At the HSE06 level, the Si_C defect near the polar-face SiO2/4H-SiC interface (3.0 Å into the 4H-SiC from interface 2, the C face, (000-1), of 4H-SiC against SiO2, at a site bonded to 4 Si) (remark: one site in one model; a metastable level; this method missed its lab check) shows a transition level above valence band of 4H-SiC (-1/-2) of 3.01 eV, a transition level below conduction band of 4H-SiC (-1/-2) of 0.12 eV, a transition level above valence band of amorphous SiO2 (-1/-2) of 5.41 eV and a transition level below conduction band of amorphous SiO2 (-1/-2) of 2.07 eV.
At the HISS level, an O vacancy close to the interface between Al2O3 and 4H-SiC(0001) (2.9 Å into the amorphous Al2O3 from interface 1, the Si face, (0001), of 4H-SiC against Al2O3, at a site bonded to 3 Al) (remark: one site in one model; a metastable level in HSE06; includes a wider rearrangement of the stack; not converged with the cell's size; a lower structure may be missing; the same calculation in HSE06 missed its lab check) shows a transition level above valence band of 4H-SiC (+2/+1) of 3.21 eV.